Calculated properties

Crystal; Symmetry; Method; Result
NiHf₄As; #97; r2SCAN; "width of the hyperbolic region 0.00 eV; average interband dielectric loss factor ε″ over the 800–2500 nm band 47"
BaCu4VO(PO4)4; P4212; r2SCAN+U; enthalpy of formation -2.2 eV per atom